At the PET-OMat-S (machine-learned potential) level, MoAlCu4 in C2 shows a shear modulus (Hill average) of 39.43 GPa, a Young's modulus (Hill average) of 108.5 GPa, a highest zone-centre vibration of the computed cell of 326.7 cm⁻¹, an energy of mixing from MoAl5 and MoCu5 in the R32 structure of -43.88 meV/atom, a Poisson's ratio (Hill average) of 0.376 and a longitudinal speed of sound in a polycrystal of 4.994 km/s.

According to r²SCAN+SOC, the point defect Rh_Al in Ti2AlN MAX phase (12.5% Rh) has a density of states within about 0.4 eV of the Fermi level of 0.432 states/eV per atom.

According to r²SCAN+rVV10, Fe substituting for Mo in Nb2MoRu in Fm-3m (1 in 8) has a density of states within about 0.4 eV of the Fermi level of 0.478 states/eV per atom, a spin polarisation near the Fermi level of 3.68 %, a net spin moment of the cell of 1.996 μB and a largest spin moment on one atom of 2.355 μB.

At the GGA-PBEsol level, CdHfF6 in Fm-3m shows a volume of 18.7 Å³/atom.

At the r²SCAN level, a (110) slab of PtPdTe4 (about 12 Å thick (on the ordered crystal's own axes)) shows a work function of 4.80 eV.

At the GGA-PBEsol level, K3Mg2ZnAs3O12 in C2 shows an energy of mixing from KMgAsO4 and KZnAsO4 in the I-4 structure of -0.065 meV/atom.

According to GGA-PBEsol, H6InGaN2F6 in Cm has a formation energy of -1.59 eV/atom.

According to r²SCAN+D4, a neutral Cl vacancy (6-fold site) in RbCuCl3 in I4/mmm (40-atom cell) has a net spin moment of the cell of 1 μB and a largest spin moment on one atom of 0.406 μB.

According to HISS, a free-standing 2D crystal of Ti2ZrMoTe8 in P2/m (1 layer) (remark: not the ground state) has a largest spin moment on one atom of 2.363 μB.

At the r²SCAN+SOC level, a (110) slab of Ca2LaCu in P4mm (7.6 Å film) shows a work function of 2.84 eV.

At the MACE-MPA-0 (machine-learned potential) level, CsCl-type DyAl shows a formation energy of -0.40 eV/atom.

According to OFR2, Pb substituting for In in AuAg2In in P4/mmm (1 in 8) (remark: doubtful: it includes the strain energy of another functional's geometry) has a substitution energy of 0.68 eV.